DFT results

Calculations on PtIrAl₂ in Fm3̄m with DFT (PBEsol) yield a calculated band gap of 0.00 eV.
Calculations on PbSiGe₆ in I4̄ with r2SCAN meta-GGA yield a density of states within about 0.4 eV of the Fermi level of 0.035 states/eV per atom, a highest zone-centre vibration of the computed cell of 362.6 cm⁻¹ and an energy of mixing from PbGe3 and SiGe3 in the I-42d structure of 26.54 meV/atom.
Calculations on Mg₃PtCu₂ in P4/mmm with r2SCAN meta-GGA yield an energy of formation of -0.34 eV/atom.
With DFT-LDA, we obtain for CsPbBr3 in R-3c (+3% biaxial strain in the (0001) plane) an energy relative to the unstrained cell of 7.086 meV/atom and a mean in-plane stress, positive in tension of 1.049 GPa.